Computed values

- Pd3PtGe4 in Pm: r2SCAN real part of the dielectric constant at a wavelength of 633 nm 3.4, imaginary permittivity ε″ at 633 nm 22
- Ca3Ni4Ga4 in I-43m: r2SCAN real part of the dielectric constant at a wavelength of 633 nm -1.9, imaginary permittivity ε″ at 633 nm 14
- NiRhPt in I4mm: r2SCAN real part of the dielectric constant at a wavelength of 633 nm -19, imaginary permittivity ε″ at 633 nm 28
- UNi4Al in F-43m: r2SCAN real part of the dielectric constant at a wavelength of 633 nm 3.2, imaginary permittivity ε″ at 633 nm 23
- MgNi3P2 in C2/m: r2SCAN real part of the dielectric constant at a wavelength of 633 nm -0.56, imaginary permittivity ε″ at 633 nm 17
- LaMg4Zn2 in P42/mnm: r2SCAN real part of the dielectric constant at a wavelength of 633 nm -20, imaginary permittivity ε″ at 633 nm 20
- CaLaMgGa in F-43m: r2SCAN real part of the dielectric constant at a wavelength of 633 nm -0.33, imaginary permittivity ε″ at 633 nm 30
- Y3PdIn3Si2 in P-62m: r2SCAN real part of the dielectric constant at a wavelength of 633 nm 6.1, imaginary permittivity ε″ at 633 nm 23
- Ca2Cu6As5 in I4/mmm: r2SCAN real part of the dielectric constant at a wavelength of 633 nm 4.6, imaginary permittivity ε″ at 633 nm 16
- MgHfAuIn in P4mm: r2SCAN real part of the dielectric constant at a wavelength of 633 nm -3.0, imaginary permittivity ε″ at 633 nm 22
- CaMg9Ag3 in C2/m: r2SCAN real part of the dielectric constant at a wavelength of 633 nm -17, imaginary permittivity ε″ at 633 nm 12
- Cu7GaAl4 in P-1: r2SCAN real part of the dielectric constant at a wavelength of 633 nm -1.1, imaginary permittivity ε″ at 633 nm 27
- In8IrO8 in Fm-3m: r2SCAN real part of the dielectric constant at a wavelength of 633 nm 4.4, imaginary permittivity ε″ at 633 nm 1.7
- V3Al2 in C2/c: r2SCAN real part of the dielectric constant at a wavelength of 633 nm 2.8, imaginary permittivity ε″ at 633 nm 27
- YSc2HfP4 in P2/m: r2SCAN real part of the dielectric constant at a wavelength of 633 nm 8.8, imaginary permittivity ε″ at 633 nm 9.0
- LaMn2Ni3 in P6/mmm: r2SCAN real part of the dielectric constant at a wavelength of 633 nm -3.0, imaginary permittivity ε″ at 633 nm 21
- Ag6GeO4(SeO4) in I41/amd: r2SCAN real part of the dielectric constant at a wavelength of 633 nm 6.5, imaginary permittivity ε″ at 633 nm 1.1
- LaYC4 in C2/m: r2SCAN real part of the dielectric constant at a wavelength of 633 nm -6.2, imaginary permittivity ε″ at 633 nm 1.1
- YRhPtIn in F-43m: r2SCAN real part of the dielectric constant at a wavelength of 633 nm -2.3, imaginary permittivity ε″ at 633 nm 10
- LaScGa4 in P6/mmm: r2SCAN real part of the dielectric constant at a wavelength of 633 nm 0.36, imaginary permittivity ε″ at 633 nm 20
- MgZrAu4 in Cmmm: r2SCAN real part of the dielectric constant at a wavelength of 633 nm 11, imaginary permittivity ε″ at 633 nm 15
- Y6Rh2Al in Immm: r2SCAN real part of the dielectric constant at a wavelength of 633 nm -0.72, imaginary permittivity ε″ at 633 nm 19
- KSn2 in P63/mmc: r2SCAN real part of the dielectric constant at a wavelength of 633 nm -11, imaginary permittivity ε″ at 633 nm 13
- Sr3Mg2Au4Ga2 in P-3m1: r2SCAN real part of the dielectric constant at a wavelength of 633 nm -10, imaginary permittivity ε″ at 633 nm 16
- Ag4SF4 in C2/m: r2SCAN real part of the dielectric constant at a wavelength of 633 nm -0.81, imaginary permittivity ε″ at 633 nm 2.6
- MgIn4 in P4/mmm: r2SCAN real part of the dielectric constant at a wavelength of 633 nm -42, imaginary permittivity ε″ at 633 nm 14
- Hf5Sn3Ge in P63/mcm: r2SCAN real part of the dielectric constant at a wavelength of 633 nm 6.6, imaginary permittivity ε″ at 633 nm 21
- Ca2MgCu3Sn4 in P-4m2: r2SCAN real part of the dielectric constant at a wavelength of 633 nm 1.7, imaginary permittivity ε″ at 633 nm 14
- AuSn4Te5 in I4/mmm: r²SCAN+rVV10 real part of the dielectric constant at a wavelength of 633 nm -24, imaginary permittivity ε″ at 633 nm 42
- Ba2MgPt4In3 in P-4m2: r2SCAN real part of the dielectric constant at a wavelength of 633 nm -8.8, imaginary permittivity ε″ at 633 nm 13
- SrNi2Si2 in Fddd: r2SCAN real part of the dielectric constant at a wavelength of 633 nm -3.8, imaginary permittivity ε″ at 633 nm 6.4
- SrPtZnGa2 in I-4m2: r2SCAN real part of the dielectric constant at a wavelength of 633 nm -9.2, imaginary permittivity ε″ at 633 nm 11